When the (11-20) facet of kotulskite (PdTe) (space group P63/mmc, no. 194) (10.4 Å film) is calculated with LDA, the density of states within about 0.2 eV of the Fermi energy is 0.593 states/eV per atom.

We ran rMS-RPBEl on HfZr2 (space group P6/mmm, no. 191) and found that its density of states within about 0.2 eV of the Fermi energy is 0.756 states/eV per atom and its ⟨vF⟩ is 3.672 10⁵ m/s.

When PdNi2Al3 (space group P4/mmm, no. 123) is calculated with HSE06, the density of states within about 0.2 eV of the Fermi energy is 0.287 states/eV per atom.

When the (100) surface of V8Mo (space group I4/mmm) (8.9 Å film) is calculated with HISS, the density of states within about 0.2 eV of the Fermi energy is 0.737 states/eV per atom.

We ran PBEsol on the (101) facet of Y5CuGa4 (space group P4/mmm, no. 123) (13.7 Å film) and found that its density of states within about 0.2 eV of the Fermi energy is 0.670 states/eV per atom.

When the (100) facet of Ti2IrGe2 (space group P4/mnc, no. 128) (9.6 Å film) is calculated with PBEsol, the density of states within about 0.2 eV of the Fermi energy is 0.644 states/eV per atom.

When the (110) facet of HfPtNiIn (space group F-43m, no. 216) (11.3 Å film) is calculated with PBEsol, the density of states within about 0.2 eV of the Fermi energy is 0.584 states/eV per atom.

When a two-dimensional crystal of NbVS5 (space group P21/m, no. 11) (1 layer) is calculated with HSE06+D3(BJ), the density of states within about 0.2 eV of the Fermi energy is 0.183 states/eV per atom.

We ran r2SCAN+SOC on the (0001) surface of Ta2Mo3 (space group R-3m) (18.5 Å film) and found that its density of states within about 0.2 eV of the Fermi energy is 0.664 states/eV per atom.

When the (100) facet of LaSc2Ga4 (space group Immm, no. 71) (8.1 Å film) is calculated with r²SCAN, the density of states within about 0.2 eV of the Fermi energy is 0.849 states/eV per atom.

We ran HISS on the (001) surface of CaPtGe (space group P21/c) (10.5 Å film) and found that its density of states within about 0.2 eV of the Fermi energy is 0.368 states/eV per atom.

When ordered W0.625Mo0.375 (space group P4/mmm, no. 123) is calculated with WC (remark: doubtful), the density of states within about 0.2 eV of the Fermi energy is 0.476 states/eV per atom.

When the (110) facet of Ti3WIr2 (space group P4/mmm, no. 123) (8.8 Å film) is calculated with PBEsol, the density of states within about 0.2 eV of the Fermi energy is 0.919 states/eV per atom.

We ran HSE06 on a (11-20) film of YbHg2 (about 10 Å thick, with Mg for the outermost Hg) (remark: doubtful) and found that its density of states within about 0.2 eV of the Fermi energy is 0.709 states/eV per atom.

We ran r²SCAN on PtPd4Bi (space group C2/m, no. 12) and found that its density of states within about 0.2 eV of the Fermi energy is 0.582 states/eV per atom.

We ran r2SCAN+SOC on the (100) facet of CaRuCuSi2 (space group I-4m2, no. 119) (6.0 Å film) and found that its density of states within about 0.2 eV of the Fermi energy is 0.466 states/eV per atom.

When LaPt2Ge (space group Cmcm) is calculated with r²SCAN, the density of states within about 0.2 eV of the Fermi energy is 0.642 states/eV per atom.

We ran mBEEF on HfZr2Zn3 (space group P4/mmm, no. 123) and found that its density of states within about 0.2 eV of the Fermi energy is 0.245 states/eV per atom.

When a (0001) film of Sc4Pd2Ag (about 15 Å thick (on the ordered crystal's own axes), with Zr for the outermost Sc) is calculated with HSE06, the density of states within about 0.2 eV of the Fermi energy is 0.695 states/eV per atom.

We ran HSE06 on the (101) surface of HfTiSi (space group P4/nmm) (9.9 Å film) and found that its density of states within about 0.2 eV of the Fermi energy is 0.686 states/eV per atom.

When a (100)-cut slab of ScMnSi (about 8 Å thick (on the ordered crystal's own axes), with Cr for the outermost Mn) is calculated with HSE06, the density of states within about 0.2 eV of the Fermi energy is 0.462 states/eV per atom, the spin polarization around the Fermi energy is 10.29 % and the highest spin magnetic moment among all atomic sites is 3.423 Bohr magnetons.

We ran PBEsol on the (001) facet of TiMoSi (space group Pnma, no. 62) (4.0 Å film) and found that its density of states within about 0.2 eV of the Fermi energy is 0.847 states/eV per atom.

When the (110) facet of TiNb (space group P4/mmm, no. 123) (7.2 Å film) is calculated with vdW-DF-cx, the density of states within about 0.2 eV of the Fermi energy is 1.692 states/eV per atom.

When the (100) surface of Ru2CuO6 (space group P42/mnm) (6.7 Å film) is calculated with r²SCAN, the density of states within about 0.2 eV of the Fermi energy is 0.618 states/eV per atom.